DFT results

We ran DFT-r2SCAN on Hf6Ni2S [C2/m] and found that its ρλ along the worst axis is 29.3 ×10⁻¹⁶ Ω m². We ran DFT-r2SCAN on YRh₄ZnAl₂ [P4/mmm] and found that its ⟨q_Bader⟩(Y) is 1.60 e, its ⟨q_Bader⟩(Rh) is -1.33 e, its ⟨q_Bader⟩(Zn) is 0.44 e and its ⟨q_Bader⟩(Al) is 1.63 e. We ran DFT-r2SCAN on Hf₂FeB₂ [Cmmm] and found that its ⟨q_Bader⟩(Hf) is 1.58 e, its ⟨q_Bader⟩(Fe) is -0.83 e and its ⟨q_Bader⟩(B) is -1.16 e. When ScCoNi₂C [P4/mmm] is calculated with DFT-r2SCAN (remark: metallic, and in good metals electrons carry most of the heat), the Pugh's ratio B/G is 2.70, the compressional wave velocity is 6.49 km/s, the transverse speed of sound is 3.23 km/s, the average sound velocity is 3.63 km/s, the θ_D is 481 K and the minimum phonon thermal conductivity is 1.4 W m⁻¹ K⁻¹. We ran DFT-r2SCAN on Sr2Ni4Ga3Ge [P-4m2] and found that its real part of the dielectric constant at a wavelength of 633 nm is -9.9 and its imaginary relative permittivity (2nk) at 633 nm is 13. We ran DFT-r2SCAN on Sr₃Pt₂Sn₃ [Cmcm] and found that its incompressibility is 55 GPa. We ran DFT-r2SCAN on Nd3TaO7 [Cmcm] (remark: 4f levels left out) and found that its slope of E_g versus pressure is 0.0 meV/GPa, its calculated volumetric deformation potential of the energy gap is 0.00 eV, its calculated a_V (lowest direct gap) is 0.13 eV and its B is 161 GPa. We ran DFT-r2SCAN on TaPtCuZn [F4̄3m] and found that its abs. cross section per particle volume (small sphere in water, 400–700 nm) is 13 μm²/μm³ and its abs. cross section per particle volume (small sphere in water, 700–1350 nm) is 2.5 μm²/μm³. We ran r2SCAN shifted to the HSE06 gap with spin–orbit coupling on Ca₂PbCl₆ [P3̄1m] and found that its refractive index for 589 nm light polarised normal to the c axis is 1.87 and its index of refraction for c-polarized light (589 nm) is 1.84. We ran DFT-r2SCAN on BaAu₆Sn₄ [P6̄] and found that its spectral reflectance R(λ) at 450 nm is 59 %, its spectral reflectance R(λ) at 550 nm is 66 %, its spectral reflectance R(λ) at 633 nm is 67 % and its spectral reflectance R(λ) at 650 nm is 68 %. We ran HSE06 with spin–orbit coupling on ordered GeTe₀.₈Se₀.₂ [I4/mmm] and found that its effective mass of holes m_h along the highest-mass direction is 0.041 m0, its hole DOS mass m_dh is 0.14 m0 and its valence-band effective DOS at 300 K is 1.3e+18 cm^-3. We ran DFT-r2SCAN on TlPuO₄ [P2₁/c] and found that its atomic volume is 16.8 Å³/atom. When BaRh₂AsP [Cmcm] is calculated with DFT-r2SCAN, the ⟨q_Bader⟩(Ba) is 1.30 e, the ⟨q_Bader⟩(Rh) is -0.22 e, the ⟨q_Bader⟩(As) is -0.52 e and the ⟨q_Bader⟩(P) is -0.35 e. We ran DFT-HSE06 on Cs2TlTaO4 [Imm2] and found that its calculated VBM–CBM gap is 4.77 eV. We ran DFT-r2SCAN on FePd6Al [Cmmm] and found that its atomic volume is 14.5 Å³/atom. When RbV₃O₆(SeO₃)₂ [P6₃] is calculated with DFT-r2SCAN, the V quadrupolar coupling constant C_Q (absolute value) is 7.85 MHz and the frequency of the uppermost V NQR line is 1.61 MHz. When ZrCuSn [P6₃/mmc] is calculated with DFT-r2SCAN, the wavelength of the dip in reflectivity is 430 nm and the dip reflectivity R_dip is 42 %. When Zr₅Mn₄Fe [P4/mmm] is calculated with DFT-r2SCAN, the DOS at E_F is 0.95 per eV per atom. We ran r2SCAN+U on Ba2LuWO6 [R-3m] and found that its formation energy from the elements is -3.17 eV per atom. When Ca₃YB₂₄ [Cmmm] is calculated with DFT-r2SCAN (remark: metallic, and in good metals electrons carry most of the heat), the Pugh's ratio B/G is 1.75, the compressional wave velocity is 10.1 km/s, the transverse speed of sound is 5.77 km/s, the average sound velocity is 6.42 km/s, the θ_D is 887 K and the minimum phonon thermal conductivity is 2.6 W m⁻¹ K⁻¹. When BaMgAg₂Au [Imm2] is calculated with DFT-r2SCAN, the energy width ΔE of the hyperbolic window is 0.00 eV and the average interband ε₂ between 800 and 2500 nm is 40. When Zr3Fe [C2/m] is calculated with DFT-r2SCAN, the abs. cross section per particle volume (small sphere in water, 400–700 nm) is 13 μm²/μm³ and the abs. cross section per particle volume (small sphere in water, 700–1350 nm) is 4.3 μm²/μm³. We ran DFT-r2SCAN on Er10Ru10C19 [Cm] and found that its bare conduction-electron plasma energy E_p is 1.81 eV, its minimum unscreened plasma energy over polarizations is 0.51 eV, its energy of the lowest-lying plasmon is 17.56 eV, its fraction of incident sunlight absorbed by an opaque specimen is 55 %, its T_vis of a 10 nm film is 30 % and its energy width ΔE of the hyperbolic window is 0.00 eV. We ran DFT-r2SCAN on CaSc₂Mg₃ [P4/mmm] and found that its average Bader volume per Ca atom is 17.8 Å3, its average Bader volume per Sc atom is 19.4 Å3 and its average Bader volume per Mg atom is 32.5 Å3.